DFT results

crystal  symmetry  method  cell volume per atom [A^3/atom]
monoclinic Al4As2CdP2S  Pm, monoclinic  GGA-PBEsol  22.1